DFT results

crystal	space group	case	method	remark	result	lab value
triclinic ordered InPSTe2.5Se0.5	P1, triclinic	-0.5% uniaxial strain along [010]	r²SCAN	without LO-TO splitting	maximum zone-center phonon frequency (no LO-TO splitting) 518 1/cm	-
monoclinic gallium niobate (GaNbO4)	C2/m, monoclinic	-	DSH	-	computed bandgap energy 6.41 eV	-
rhombohedral ScAgTe2	R3m, rhombohedral	-	GGA-PBEsol	-	ΔH_f -0.76 eV atom⁻¹	-
trigonal MgHgZnSe3	P3m1, trigonal	-	r²SCAN	-	frequency of the lowest Γ-point optical mode (negative values denote imaginary frequencies) 27.89 1/cm	-
Sb4AsPS4	Cm	-	r2SCAN+D3(BJ)	-	mean atomic volume 24.0 Å³/atom	-
cubic Pb6SiO8	F-43m, cubic	on the lattice of Sn6SiO8	HSE	-	average nearest-neighbor distance ⟨d_NN⟩ 1.985 Å; average of the 2 shortest interatomic distances from the Pb site 2.160 Å	-
rhombohedral ordered In0.625Al0.375Sb	R3m, rhombohedral	-	r²SCAN	-	harmonic average of the effective mass of holes over crystal directions 0.107 mₑ	-
hexagonal PbAgBi	P63mc, hexagonal	on the lattice of CdAgBi	SCAN	-	density of states N(E) averaged over approximately E_F ± 0.2 eV 0.320 states/eV per atom	-
rhombohedral In2Ga2BN5	R3m, rhombohedral	-	r²SCAN	-	ΔH_f -0.17 eV atom⁻¹	-
NbRu3Si4	R3	-	HISS	-	mean atomic volume 13.3 Å³/atom	-
monoclinic InB3As2SbP	Pm, monoclinic	-	r2SCAN+rVV10	-	computed bandgap energy 0.00 eV	-
monoclinic YScGe2O7	C2, monoclinic	-	r2SCAN50	-	computed bandgap energy 9.42 eV	-
hexagonal Lu4SnC2Sb	P-6m2, hexagonal	-	AM05	-	ΔH_f -0.66 eV atom⁻¹	-
tetragonal Al3P2As	I-4m2, tetragonal	+1% biaxial strain in the (110) plane	HSE06@PBE	-	computed minimum direct band gap 2.563 eV	-
trigonal CaOsRuO6	P312, trigonal	-	r²SCAN	doubtful	magnetization M 0.00 μB per atom	-
triclinic ordered Ba2SiSe1.5S2.5	P1, triclinic	-	GGA-PBEsol	-	average electron effective mass 0.55 mₑ	-
hexagonal lithium phosphide	-	-	GGA-PBEsol	doubtful	average nearest-neighbor distance ⟨d_NN⟩ 2.458 Å	-
rhombohedral In2B2P3Sb	R3m, rhombohedral	-	r²SCAN	-	mean atomic volume 20.2 Å³/atom	-
MnRh2Al3	P4/mmm	+3% biaxial strain in the (110) plane, other dimensions held	PBEsol+DMFT	-	max. long-lived d moment (PM state) 2.871 μB; max. instantaneous d moment 3.180 μB	-
tetragonal ordered Mg0.2Hg0.4Zn0.4Se	I-4m2, tetragonal	-	HSE	-	mean atomic volume 26.2 Å³/atom	-
monoclinic tantalum pentoxide (Ta2O5)	C2/m, monoclinic	+2% biaxial strain in the (100) plane, other dimensions held	GGA-PBEsol	-	frequency of the lowest Γ-point optical mode (negative values denote imaginary frequencies) 127.7 1/cm; mean electronic dielectric constant ε_∞ 3.720; directionally averaged long-wavelength refractive index 1.929	unstrained Ta2O5 (phase not stated): electronic permittivity = 4.84 (refractive index squared), refractive index = 2.24 (single crystal, at 514.5 nm)
hexagonal MgRhSi	P-62m, hexagonal	-	r²SCAN	-	mean atomic volume 15.1 Å³/atom	-
Ba2ScTaO6	P4/mmm	-	SevenNet-0 (machine-learned potential)	without LO-TO splitting	maximum zone-center phonon frequency (no LO-TO splitting) 742 1/cm	-
monoclinic ordered Ga0.25Sc0.25Al0.5N	Cm, monoclinic	-	r²SCAN	-	mean atomic volume 9.4 Å³/atom	-
tetragonal ordered Si0.5Ge0.5	P4322, tetragonal	+1.2% uniaxial strain along [001]	GGA-PBEsol	-	mean atomic volume 21.4 Å³/atom	-
monoclinic Pd5Sn	C2/m, monoclinic	-	AM05	-	density of states N(E) averaged over approximately E_F ± 0.2 eV 0.593 states/eV per atom	-
IrW3O8	Immm	-	optB86b-vdW	-	computed bandgap energy 0.00 eV	-
Na2CaHfTe4	P2/m	-	TASK	-	computed bandgap energy 1.10 eV	-
trigonal W2TiMoSe8	P3m1, trigonal	-	rVV10	-	ΔH_f -0.61 eV atom⁻¹	-
tetragonal CsRbGeCl4	I4mm, tetragonal	+2% uniaxial strain along [110]	HSE	doubtful: two programs disagree under PBEsol	frequency of the lowest Γ-point optical mode (negative values denote imaginary frequencies) -130.7 1/cm	-
monoclinic ordered Na1.75Li0.25S	Pm, monoclinic	-	r2SCAN+D3(BJ)-ATM	-	ΔH_f -1.33 eV atom⁻¹	-
tetragonal Sc4NiIr3	I4/mmm, tetragonal	-	LDA	doubtful: it includes the strain energy of another functional's geometry	ΔH_f -0.91 eV atom⁻¹	-